According to r2SCAN+rVV10, polar orthorhombic (Pca21) ZrO2 with La on 6.25% of the cation sites and Mo on 3.12% of the cation sites (stress-free, one quasi-random Zr29La2MoO64 cell) (remark: not checked against measurements) has a unit-cell parameter a of 5.305 Å, a b of 5.103 Å and a unit-cell dimension along the c axis of 5.120 Å.

According to ωB97M-V/SMD//B3LYP-D4, the aqueous cleavage of the Si-O bond of C6H18O3Si3 (SMILES C[Si]1(C)O[Si](C)(C)[O:2][Si:1](C)(C)O1, between its mapped atoms) by OH⁻ (3 additional explicit water molecules, 1 M etchant, associative mechanism) (remark: this method missed its lab check) has a ΔG_RC relative to isolated reactants (T = 25 °C) of 39.9 kJ mol⁻¹, a Gibbs free energy of the first transition state (Si-O bond formation) relative to the separated reactants at 25 °C of 64.8 kJ mol⁻¹, a ΔG of the adduct intermediate with respect to the separate reactants at 25 °C of 53.2 kJ mol⁻¹, a ΔG‡(TS2) with respect to the separated reactants for Si–O bond scission at 25 °C of 62.4 kJ mol⁻¹ and a Gibbs free energy change from the separated reactants to the product complex at 25 °C of 1.0 kJ mol⁻¹.

According to rev-vdW-DF2, the reaction chain-C6* → CCCC* + C2* on Al-terminated γ-TiAl(110) (chain-C6: a chain of bare carbon atoms) has a length of the breaking C-C bond at the TS of 2.05 Å, a ν‡ (magnitude of the imaginary frequency, fixed slab) of 308 cm^-1, a transition-state net Bader charge of the adsorbate of -6.16 e and a zero-point energy correction to the forward activation energy of -0.05 eV.

At the rev-vdW-DF2 on r2SCAN+rVV10 geometries level, one CO2 molecule in Si22C22O33H66 supercell representing low-k OSG (SiCOH) with one terminal methyl per Si (remark: not checked against measurements; the glass is a bond-switching model; in some cells a lower path may be missing, or one of the path's saddles is unconfirmed, so the barrier may be too low, or the gas only turns or shifts at the saddle) shows a median activation energy of permeability for 5 model cells (peak of the lowest-barrier path across the glass, gas-phase reference) of 0.14 eV and a median diffusion barrier over 5 cells (highest point on the lowest-barrier path through the glass, relative to the lowest-energy site) of 0.46 eV.

At the ωB97M-V//ωB97X-D3(BJ) level, the gas-phase dissociation AlH2(tBu)⁻ → AlH2 + tBu⁻ (remark: not checked against measurements) shows a D(0 K) of 3.37 eV.

At the ωB97M-V/SMD//B3LYP-D4 with no outer waters level, the complex-formation equilibrium Ga(C6H4O2)(H2O)4⁺ + C6H4O2²⁻ = Ga(C6H4O2)2(H2O)⁻ + 3 H2O in aqueous medium (ligand, in any protonation state: catecholate) (remark: this method missed its lab check; the method's mean absolute error on like measurements is 8.1 log units) shows a log stability constant (log₁₀ K) at 25 °C of 34.8 and a standard reaction free energy ΔG° at 25 °C of -198.7 kJ mol⁻¹.

At the transition-state theory on rev-vdW-DF2//r2SCAN+rVV10 level, HfCl4 adsorbed on a full inhibitor layer of iodoethane (bound by EtI → C2H5* + I*; 2.7 per nm²), less one molecule per cell, on clean (111) facet of Cu (surface cell area 1.48 nm²) (remark: not checked against measurements; with estimated vibrations) shows a molecular desorption activation energy from the local Arrhenius slope at 250 °C of 0.89 eV, a log10(k_des/s⁻¹) for molecular desorption at 150 °C of 6.2, a log10(k_des/s⁻¹) for molecular desorption at 250 °C of 8.2 and a log10(k_des/s⁻¹) for molecular desorption at 350 °C of 9.6.

According to r2SCAN+rVV10, a free-standing (-101) slab of monoclinic (P21/c) HfO2 with 8 cation layers (35 Å² surface cell, 5 H2O added to each of the top and bottom faces) (remark: not checked against measurements; some molecules are loosely bound and turn easily; sensitive to the arrangement of H) has a magnitude of the vacuum potential step across the slab of 0.10 eV and an ionisation energy change ΔIE from the bare film (bulk band-edge reference, two-face average) of -1.02 eV.

According to LAK on r2SCAN geometries, a Ga atom (bonded to 4 O; 3.99 Å from the defect) at an O vacancy holding one H (charge +1; as H on metal; the missing O was bonded to 3 In and 1 Zn; nearest metals In at 1.9 Å, In at 2.2 Å, In at 2.3 Å, Ga at 3.5 Å and Zn at 3.5 Å) in amorphous oxide with a metal composition of In:Ga:Zn = 2:1:1 (remark: such values missed their lab check; a learned potential made the glass; includes a lasting rearrangement of the glass) has a ⁷¹Ga QCC (C_Q) of 18.1 MHz.

At the ωB97M(2)//PBE0-D3(BJ) level, the gas-phase reaction BiMe2(NHMe) → BiMe2 + NHMe (remark: not checked against measurements) shows a BDE at 298 K of 210.9 kJ mol⁻¹.

At the CCSD(T)//ωB97X-D3(BJ) level, the gas-phase dissociative ionization e⁻ + SeCl(SMe) → SeCl + SMe⁺ + 2 e⁻ (remark: not checked against measurements) shows a 0 K thermochemical threshold energy of 11.64 eV.

At the optB88-vdW//rev-vdW-DF2 level, dissociation of adsorbed C2H2 into CHC* and H* on Si-terminated t-MoSi2(112) (tetragonal) (remark: not checked against measurements) shows a reaction energy for separately adsorbed reactants and products of -0.28 eV.

At the r2SCAN+rVV10//rev-vdW-DF2 level, a (100)-oriented Mo5Si3 surface [I4/mcm, No. 140] (outer planes as cut: Mo2Si2/Mo2/Si2/Mo2 at depths of 0.0/0.7/1.6/2.2 Å, axes: 9.7 × 9.7 × 4.9 Å) (remark: not checked against measurements) shows a workfunction of 4.9 eV.

At the r2SCAN meta-GGA level, diffusion of the Al self-interstitial along the Σ5 (310)[001] symmetric tilt grain boundary in CsCl-type RhAl (remark: not checked against measurements) shows a point-defect segregation energy from bulk RhAl (negative if exothermic) of -7.56 eV.

At the PBE0-D3(BJ)/SMD//B3LYP-D4 level, the aqueous cleavage of the Ge-F bond of [GeF5-F]²⁻ by acid hydrolysis with H3O⁺ (3 further explicit waters, etchant at 1 mol/L, dissociative path) (remark: this method missed its lab check) shows a ΔG_RC relative to isolated reactants (T = 25 °C) of -2.1 kJ mol⁻¹, a Gibbs energy of the first transition state relative to the separated reactants (Ge-F breaks and H transfer, 25 °C) of 57.6 kJ/mol, a Gibbs free energy of the intermediate (bond cleaved, nothing in its place) relative to the separated reactants at 25 °C of 48.3 kJ mol⁻¹, a Gibbs free energy of TS2 (Ge–O bond formation) relative to the separated reactants at 25 °C of 57.4 kJ mol⁻¹ and a Gibbs free energy change from the separated reactants to the product complex at 25 °C of 8.4 kJ mol⁻¹.

According to LAK on r2SCAN geometries, an O atom (bonded to 3 Ga and 1 Zn; 2.85 Å from the defect) at interstitial H (charge -1; as H on metal; nearest metals Ga at 1.6 Å, Zn at 1.8 Å, Ga at 3.0 Å, Ga at 3.3 Å and Zn at 3.4 Å) in amorphous In-Ga-Zn oxide (In:Ga:Zn = 1:3:2) (remark: such values missed their lab check; a learned potential made the glass; usually not the lowest form at this charge) has a ¹⁷O quadrupole coupling C_Q (eQV_zz/h) of 1.63 MHz.

At the r2SCAN-D4//ωB97X-D3(BJ) level, the gas-phase dissociation CoCp(PH3) → CoCp + PH3 (remark: not checked against measurements) shows a bond dissociation energy at 0 K of 1.90 eV.

According to HSE06 hybrid DFT, a Si dangling bond (backed by two Si and one O) with added H near the interface of HfO2/SiO2 on Si(001) (0.6 Å beneath the top (001) surface of Si in contact with SiO2, interface 1) (remark: one site in one model; a lower structure may be missing; this method missed its lab check) has a binding energy (positive = bound) relative to interstitial H located 6.5 Å into the Si, with the Fermi level at the Si valence band maximum of 1.68 eV, an energy released on capture of an interstitial H atom from 6.5 Å inside the Si with the Fermi level midway between the VBM and CBM of Si of 2.65 eV and a binding energy E_b vs. H_i located 6.5 Å into the Si (E_F at the Si CBM, positive = bound) of 2.54 eV.

According to LAK on r2SCAN geometries, an O atom (bonded to 3 Ga; 2.95 Å from the defect) at an O vacancy (charge +2; the missing O was bonded to 1 Ga and 2 Zn; nearest metals Ga at 2.3 Å, Zn at 2.9 Å, Ga at 2.9 Å, Zn at 2.9 Å and Ga at 3.3 Å) in gallium zinc oxide (amorphous, 5 Ga per 1 Zn) (remark: such values missed their lab check; a learned potential made the glass) has a ¹⁷O quadrupole coupling C_Q (eQV_zz/h) of 5.20 MHz.

According to CCSD(T)//PBE0-D3(BJ), the gas-phase reaction Al(CH3O)Cl2 → Al(HCHO)Cl + HCl (remark: not checked against measurements) has a ΔH_rxn at 298 K of 376.7 kJ mol⁻¹.

At the PBE0-D3(BJ)//ωB97X-D3(BJ) level, the gas-phase electron–CH2FCl collision process yielding the CH2Cl⁺ fragment ion, a neutral F atom and 2 free electrons shows a 0 K thermochemical threshold energy of 13.42 eV.

According to LC-ωPBE-D3(BJ)/SMD//B3LYP-D4, HF-induced Si–Si bond scission in the silicon model cluster Si(OH)3–SiH3 in the aqueous phase (6 additional explicit water molecules, 1 M etchant, associative mechanism) (remark: this method missed its lab check; the change with temperature is unreliable) has a per-bond log10 TST rate (rate in s⁻¹) for 1 M etchant at T = 80 °C of -2.5.

At the RPBE//r2SCAN+rVV10 level, the reaction HCl(g) → Cl(surface) + 1/2 H2(g) on rearranged form of bare C54-TiSi2(001), after adsorbing 3.8 Cl per nm² (1.57 nm² supercell) (remark: not checked against measurements; a rebuilt layer, which a real surface needn't reach) shows an average ΔE of reaction over the coverage range from zero to the present coverage of -1.42 eV.

According to r2SCAN-D4//ωB97X-D3(BJ), the gas-phase addition reaction of MoO2I2 with HI giving MoO(OH)I3 (remark: not checked against measurements; part of the path wasn't followed, so the barrier may be higher) has an activation enthalpy ΔH‡ at 298 K for the singlet pathway from isolated reactants of 41.1 kJ mol⁻¹.

According to HSE06 hybrid DFT, a substitutional Mg dopant in diamond (C) (most stable geometry for each charge state) has a minimum eigenvalue of the elastic dipole tensor P(q = -1), electron chemical potential at the VBM (positive for a defect that expands the host) of 26.2 eV, an intermediate principal component of the defect elastic dipole in charge state -1, Fermi energy at the valence-band maximum, positive for a defect that expands the host of 34.6 eV and an elastic dipole tensor, max. principal value (q = -1, E_F at VBM, > 0 for expansion) of 34.6 eV.

According to TASK on r2SCAN geometries, Ge (Fd-3m) with Ga on 1.56% of the Ge sites (6.8×10²⁰ cm⁻³) (periodic array of neutral dopants, at the undoped r2SCAN lattice, no spin-orbit coupling, conduction band edge taken at L) (remark: the same calculation in HSE06 missed its lab check; the band edge that is followed isn't the host's outermost in this method) has a computed doped-minus-undoped band gap difference using the host-like band edges of -0.027 eV.

At the ωB97M-V//ωB97X-D3(BJ) level, the gas-phase dissociative ionization e⁻ + TeH(OSiMe3) → Te(OSiMe3) + H⁺ + 2 e⁻ (remark: not checked against measurements) shows a 0 K thermochemical threshold energy of 16.01 eV.

At the ωB97M-V//ωB97X-D3(BJ) level, the reactant complex of the gas-phase protolysis Rh(acac)(cod) + N2H4 → Rh(NH2NH)(cod) + Hacac (singlet; Hacac: acetylacetone (enol), acac: acetylacetonate, cod: 1,5-cyclooctadiene) (remark: not checked against measurements) shows a H − H(separated reactants) at 298 K of -27.3 kJ mol⁻¹.

At the r2SCAN with semicore states level, an O atom (bonded to 2 In, 1 Ga and 1 Zn at 1.93 to 2.39 Å) in a-InGaZnO4 (low density, 5.24 g/cc) (sample 1, generated by quenching, no defect introduced) (remark: such values missed their lab check; a learned potential made the glass) shows a ¹⁷O quadrupole coupling C_Q (eQV_zz/h) of 2.63 MHz.

According to PBE0-D3(BJ)//ωB97X-D3(BJ), the gas-phase dissociative electron attachment e⁻ + SiCpH3 → SiCpH2 + H⁻ (remark: not checked against measurements) has a 0 K thermochemical threshold energy of 3.09 eV.

At the r2SCAN ΔSCF on r2SCAN+rVV10 geometries level, a Si atom (in C6H19N2Si, which has no bond to the surface; bonded to 2 N and 2 C) of reacted SiMe2(NMe2)2 (turned into C6H19N2Si (with H from the slab, with no bond to the surface)) on hydroxylated anatase TiO2(001) at a terminal OH coverage of 4.7 nm⁻² (adsorption density 0.78 nm⁻²) (remark: its lab check passed, but had no case like this; the real surface's full reconstruction is left out; other products may be lower) shows a Si 2p3/2 core-level binding energy (CLBE, from the surface's pre-adsorption vacuum level, aligned to one measured peak) of 107.41 eV.

At the DD-PBE0 on r2SCAN+rVV10 geometries level, anatase TiO2 with 6 Sn for Ti in 8 formula units (one quasi-random cell, stress-free, space group C2/m) (remark: not checked against measurements) shows a computed band gap of 4.6 eV.